DFT results

Formula & Space group & System & Functional & Remark & Result \\
\hline
VNbO4 & P-421m & - & GGA-PBEsol & - & average DOS within approximately ±0.4 eV of the Fermi level 0.380 states/eV per atom; spin polarization near the Fermi level 77.43 %; largest local spin magnetic moment μ_spin 1.613 Bohr magnetons \\
Ca3MgIn4 & P4/mmm & (110) surface, 13.1 Å film & HSE06 & doubtful: it includes the strain energy of another functional's geometry & surface formation energy 0.58 J/m2 \\
HfIr6Si4 & P-6m2 & neutral hafnium on the iridium site (HfIr) (12-fold site), 33-atom cell & r²SCAN & - & mean radial displacement of the defect's first coordination shell (positive outward) 0.050 Å; largest atomic shift in the host crystal 0.173 Å \\
Ta4Mo3 & R-3m & - & GGA-PBEsol & - & average DOS within approximately ±0.4 eV of the Fermi level 0.777 states/eV per atom \\